crystal, theory, remark, result
"crystalline TiVN2/amorphous HfO2 interface, interfacial oxygen 4.5 nm⁻²", r2SCAN with HSE06 band edges, a learned potential made the glass; doubtful, hole injection barrier 2.736 eV
AlBe/amorphous HfO2 interface, r2SCAN with HSE06 band edges, a learned potential made the glass; doubtful, hole injection barrier 4.342 eV
IrV on amorphous HfSiO4, r2SCAN with HSE06 band edges, a learned potential made the glass; doubtful, hole injection barrier 4.276 eV
1L-BiOI contacted by Sb(0001), r2SCAN+rVV10 with HSE06 band edges, "this method failed a lab check: a barrier's change between two contacts, against spectra", hole injection barrier 2.312 eV
amorphous Y0.6Dy0.4O1.5 gate dielectric on 4H-SiC, r2SCAN with hybrid band edges, a learned potential made the glass; 4f levels left out, VBM of 4H-SiC relative to Y0.6Dy0.4O1.5 2.482 eV
"crystalline Cr3Mg/amorphous HfO2 interface, interfacial oxygen 7 nm⁻²", r2SCAN with HSE06 band edges, a learned potential made the glass; doubtful, hole injection barrier 4.154 eV
"crystalline Zr3MoN4/amorphous ZrO2 interface, interfacial oxygen 2 nm⁻²", r2SCAN with HSE06 band edges, a learned potential made the glass; doubtful, hole injection barrier 3.855 eV
Ta3Fe/amorphous Al2O3 interface, r2SCAN with HSE06 band edges, a learned potential made the glass; doubtful, hole injection barrier 4.355 eV
"largely disordered Pb3Ni/amorphous HfSiO4 interface, interfacial oxygen 7 nm⁻²", r2SCAN with HSE06 band edges, a learned potential made the glass; doubtful, hole injection barrier 4.229 eV
"crystalline MoN/amorphous ZrO2 interface, interfacial oxygen 4.5 nm⁻²", r2SCAN with HSE06 band edges, a learned potential made the glass; doubtful, hole injection barrier 3.11 eV
Ba3Co/amorphous HfO2 interface, r2SCAN with HSE06 band edges, a learned potential made the glass; doubtful, hole injection barrier 4.585 eV
amorphous Zr0.6Sm0.4O1.8 on 4H-SiC, r2SCAN with hybrid band edges, a learned potential made the glass; 4f levels left out, VBM of 4H-SiC relative to Zr0.6Sm0.4O1.8 2.197 eV
amorphous Al0.7Pr0.3O1.5 gate dielectric on 4H-SiC, r2SCAN with hybrid band edges, a learned potential made the glass; 4f levels left out, VBM of 4H-SiC relative to Al0.7Pr0.3O1.5 2.341 eV
"crystalline MoAlN2/amorphous HfO2 interface, interfacial oxygen 2 nm⁻²", r2SCAN with HSE06 band edges, a learned potential made the glass; doubtful, hole injection barrier 3.845 eV
largely disordered Be3Nb/amorphous ZrO2 interface, r2SCAN with HSE06 band edges, a learned potential made the glass; doubtful, hole injection barrier 4.081 eV
amorphous Al0.8Sm0.2O1.09N0.27 gate dielectric on GaN, r2SCAN with hybrid band edges, a learned potential made the glass; 4f levels left out, VBM of GaN relative to Al0.8Sm0.2O1.09N0.27 0.387 eV